| compound | case | functional | remark | shortest bond length In-O [Å] | longest bond length In-O [Å] | bond length In-O (to the adsorbate) [Å] |
|---|---|---|---|---|---|---|
| a-InGaZnO4 functionalized with OH at 6.9 groups/nm² | surface In atom (bonded to 5 O, and to O of the adsorbate; 1.2 Å below the adsorbate-free surface's top heavy atom) beside the adsorbed product of the step O-Sn(OMe)3* + H2O → O-Sn(OH)(OMe)2* + MeOH (earlier: Sn(OMe)4 monomer binds at O-H and loses OMe as MeOH), θ = 0.86 nm⁻² | r²SCAN+rVV10 | one small patch, and a learned potential made the glass; the surface is metastable, as it has a lower form; the product may have lower forms | 2.05 | 2.24 | 2.24 |